{"compound": "amorphous In-Ga-Zn oxide (In:Ga:Zn = 1:1:2)", "system": "O atom (bonded to 2 Ga and 1 Zn; 3.37 Å from the defect) at an O vacancy (charge +2; the missing O was bonded to 2 Ga and 1 Zn; nearest metals Zn at 1.9 Å, Ga at 2.2 Å, Zn at 2.5 Å, Zn at 2.6 Å and Ga at 2.9 Å)", "method": "HSE06 on r²SCAN geometries", "remark": "such values missed their lab check; a learned potential made the glass; includes a lasting rearrangement of the glass", "¹⁷O quadrupole coupling C_Q (eQV_zz/h) [MHz]": 5.49}
{"compound": "amorphous InGaZnO4 of low density (4.75 g/cm³)", "system": "O atom (bonded to 1 In and 2 Ga; 3.03 Å from the defect) at an O vacancy holding one H (charge -1; as H on metal; the missing O was bonded to 1 In and 2 Ga; nearest metals Ga at 1.6 Å, Ga at 1.8 Å, In at 2.3 Å, Zn at 3.2 Å and Zn at 3.2 Å)", "method": "r²SCAN", "remark": "such values missed their lab check; a learned potential made the glass; metals trap two of the electrons, and in HSE06 such forms are almost never as stable as charge +1", "¹⁷O quadrupole coupling C_Q (eQV_zz/h) [MHz]": 3.64, "quadrupole asymmetry parameter η": 0.17}
{"compound": "amorphous In-Ga-Zn oxide (In:Ga:Zn = 4:2:3)", "system": "O atom (bonded to 3 In; 3.57 Å from the defect) at an O vacancy holding one H (charge -1; as H on metal; the missing O was bonded to 3 In and 1 Zn; nearest metals In at 1.9 Å, In at 2.2 Å, In at 2.2 Å, In at 2.4 Å and Zn at 2.9 Å)", "method": "LAK on r²SCAN geometries", "remark": "such values missed their lab check; a learned potential made the glass; it may ionize in a larger cell; metals trap two of the electrons, and in HSE06 such forms are almost never as stable as charge +1", "¹⁷O quadrupole coupling C_Q (eQV_zz/h) [MHz]": 3.02}
{"compound": "a-In–Ga–Zn–O with cation ratio In:Ga:Zn = 2:1:1", "system": "O atom (bonded to 2 In and 1 Zn; 3.72 Å from the defect) at an O vacancy holding one H (charge +1; as H on metal; the missing O was bonded to 1 In, 1 Ga and 1 Zn; nearest metals Ga at 1.7 Å, Zn at 2.1 Å, In at 2.1 Å, In at 3.6 Å and In at 3.8 Å)", "method": "HSE06 on r²SCAN geometries", "remark": "such values missed their lab check; a learned potential made the glass", "¹⁷O quadrupole coupling C_Q (eQV_zz/h) [MHz]": 5.14}
{"compound": "a-In–Ga–Zn–O with cation ratio In:Ga:Zn = 1:2:1", "system": "O atom (bonded to 3 Ga; 3.68 Å from the defect) at an O vacancy holding one H (charge -1; as H on metal; the missing O was bonded to 1 In, 2 Ga and 1 Zn; nearest metals Ga at 1.8 Å, In at 2.0 Å, In at 2.2 Å, Zn at 2.5 Å and In at 3.2 Å)", "method": "HSE06 on r²SCAN geometries", "remark": "such values missed their lab check; a learned potential made the glass; the structure isn't a minimum in HSE06; metals trap two of the electrons, and in HSE06 such forms are almost never as stable as charge +1", "¹⁷O quadrupole coupling C_Q (eQV_zz/h) [MHz]": 5.60}
{"compound": "a-In–Ga–Zn–O with cation ratio In:Ga:Zn = 1:3:2", "system": "O atom (bonded to 2 In and 1 Ga; 3.59 Å from the defect) at an O vacancy (charge 0; the missing O was bonded to 2 In and 1 Ga; nearest metals Ga at 1.6 Å, In at 1.7 Å, In at 2.2 Å, Zn at 2.7 Å and Ga at 2.7 Å)", "method": "HSE06 on r²SCAN geometries", "remark": "such values missed their lab check; a learned potential made the glass", "¹⁷O quadrupole coupling C_Q (eQV_zz/h) [MHz]": 5.69}
{"compound": "amorphous In-Ga-Zn oxide (In:Ga:Zn = 5:1:6)", "system": "O atom (bonded to 1 In and 3 Zn; 2.60 Å from the defect) at an O vacancy holding one H (charge +1; as H on metal; the missing O was bonded to 1 In and 3 Zn; nearest metals Zn at 1.8 Å, In at 2.1 Å, Zn at 2.4 Å, Zn at 2.4 Å and In at 3.6 Å)", "method": "HSE06 on r²SCAN geometries", "remark": "such values missed their lab check; a learned potential made the glass", "¹⁷O quadrupole coupling C_Q (eQV_zz/h) [MHz]": 4.01}
{"compound": "a-In–Ga–Zn–O with cation ratio In:Ga:Zn = 2:2:1", "system": "O atom (bonded to 3 Ga; 2.12 Å from the defect) at interstitial H (charge +1; as a hydroxyl; nearest metals Ga at 2.4 Å, In at 2.5 Å, Ga at 2.5 Å, Zn at 2.6 Å and Ga at 2.9 Å)", "method": "HSE06 on r²SCAN geometries", "remark": "such values missed their lab check; a learned potential made the glass", "¹⁷O quadrupole coupling C_Q (eQV_zz/h) [MHz]": 5.72}
{"compound": "a-In–Ga–Zn–O with cation ratio In:Ga:Zn = 1:4:1", "system": "O atom (bonded to 1 In and 2 Ga; 2.99 Å from the defect) at an O vacancy holding one H (charge +1; as H on metal; the missing O was bonded to 1 In and 2 Ga; nearest metals Ga at 1.9 Å, In at 2.5 Å, Ga at 2.9 Å, Ga at 2.9 Å and Ga at 3.3 Å)", "method": "LAK on r²SCAN geometries", "remark": "such values missed their lab check; a learned potential made the glass", "¹⁷O quadrupole coupling C_Q (eQV_zz/h) [MHz]": 5.47}
{"compound": "a-InGaO (In:Ga = 2:1)", "system": "O atom (bonded to 1 In and 2 Ga; 2.89 Å from the defect) at interstitial H (charge -1; as H on metal; nearest metals Ga at 1.8 Å, In at 1.8 Å, In at 2.9 Å, Ga at 3.0 Å and Ga at 3.3 Å)", "method": "HSE06 on r²SCAN geometries", "remark": "such values missed their lab check; a learned potential made the glass; usually not the lowest form at this charge", "¹⁷O quadrupole coupling C_Q (eQV_zz/h) [MHz]": 6.34}
{"compound": "a-In–Ga–Zn–O with cation ratio In:Ga:Zn = 5:1:3", "system": "O atom (bonded to 2 In and 2 Zn; 2.73 Å from the defect) at an O vacancy holding one H (charge +1; as H on metal; the missing O was bonded to 2 In and 2 Zn; nearest metals Zn at 1.7 Å, In at 2.5 Å, In at 2.7 Å, Zn at 2.8 Å and Ga at 3.1 Å)", "method": "LAK on r²SCAN geometries", "remark": "such values missed their lab check; a learned potential made the glass; includes a lasting rearrangement of the glass", "¹⁷O quadrupole coupling C_Q (eQV_zz/h) [MHz]": -1.45}
{"compound": "amorphous In-Ga-Zn oxide (In:Ga:Zn = 10:1:1)", "system": "O atom (bonded to 3 In and 1 Ga; 3.88 Å from the defect) at an O vacancy holding two H (charge 0; as two H on metals; the missing O was bonded to 4 In; nearest metals In at 2.1 Å, In at 2.2 Å, In at 2.3 Å, In at 2.3 Å and In at 3.4 Å)", "method": "HSE06 on r²SCAN geometries", "remark": "such values missed their lab check; a learned potential made the glass", "¹⁷O quadrupole coupling C_Q (eQV_zz/h) [MHz]": -2.89}
{"compound": "a-InZnO (In:Zn = 2:1)", "system": "O atom (bonded to 3 In and 1 Zn at 2.08 to 2.25 Å), pristine, quenched model 2", "method": "r²SCAN with semicore states", "remark": "such values missed their lab check; a learned potential made the glass", "¹⁷O quadrupole coupling C_Q (eQV_zz/h) [MHz]": -2.16}
{"compound": "a-In–Ga–Zn–O with cation ratio In:Ga:Zn = 3:2:1", "system": "O atom (bonded to 2 Ga and 1 Zn; 2.88 Å from the defect) at an O vacancy holding one H (charge -1; as H on metal; the missing O was bonded to 3 In and 1 Ga; nearest metals Ga at 2.0 Å, In at 2.3 Å, In at 2.3 Å, In at 2.8 Å and Zn at 3.5 Å)", "method": "HSE06 on r²SCAN geometries", "remark": "such values missed their lab check; a learned potential made the glass; it may ionize in a larger cell; metals trap two of the electrons, and in HSE06 such forms are almost never as stable as charge +1; includes a lasting rearrangement of the glass; the sign means little, as η is near 1", "¹⁷O quadrupole coupling C_Q (eQV_zz/h) [MHz]": 3.68}
{"compound": "amorphous In-Ga-Zn oxide (In:Ga:Zn = 1:1:4)", "system": "O atom (bonded to 1 In, 1 Ga and 2 Zn; to 1 In and 2 Zn without the defect; 2.93 Å from the defect) at interstitial H (charge -1; as H on metal; nearest metals Zn at 1.6 Å, Zn at 1.7 Å, Zn at 2.9 Å, Ga at 3.2 Å and In at 3.5 Å)", "method": "r²SCAN", "remark": "such values missed their lab check; a learned potential made the glass; usually not the lowest form at this charge; includes a lasting rearrangement of the glass", "¹⁷O quadrupole coupling C_Q (eQV_zz/h) [MHz]": 2.78, "quadrupole asymmetry parameter η": 0.85}
{"compound": "amorphous In-Ga-Zn oxide (In:Ga:Zn = 2:1:3)", "system": "O atom (bonded to 1 In, 1 Ga and 2 Zn at 1.92 to 2.23 Å), defect-free, quenched sample 1", "method": "r²SCAN with semicore states", "remark": "such values missed their lab check; a learned potential made the glass; the sign means little, as η is near 1", "¹⁷O quadrupole coupling C_Q (eQV_zz/h) [MHz]": 1.96}